formula & space group & functional & computed energy band gap [eV] \\
\hline
monoclinic BaCrF₄ (barium chromium fluoride) & C2/m & hybrid DFT (HSE06) & 4.27 \\